DFT results

hexagonal Ti2RhPdGa2 [No. 187] | DFT (r2SCAN) | ⟨V_Bader⟩(Ti): 10.7 Å3 | ⟨V_Bader⟩(Rh): 19.7 Å3 | ⟨V_Bader⟩(Pd): 19.1 Å3 | ⟨V_Bader⟩(Ga): 14.2 Å3
Y4PTe3 [Cmmm] | r2SCAN+rVV10 | ⟨V_Bader⟩(Y): 16.7 Å3 | ⟨V_Bader⟩(P): 32.5 Å3 | ⟨V_Bader⟩(Te): 40.2 Å3
Mg3Ni2Ge2 [Pbcm] | DFT (r2SCAN) | ⟨V_Bader⟩(Mg): 6.4 Å3 | ⟨V_Bader⟩(Ni): 20.2 Å3 | ⟨V_Bader⟩(Ge): 26.7 Å3
hexagonal KZn4SbO7 [No. 186] | DFT (r2SCAN) | ⟨V_Bader⟩(K): 18.4 Å3 | ⟨V_Bader⟩(Zn): 10.2 Å3 | ⟨V_Bader⟩(Sb): 9.1 Å3 | ⟨V_Bader⟩(O): 13.4 Å3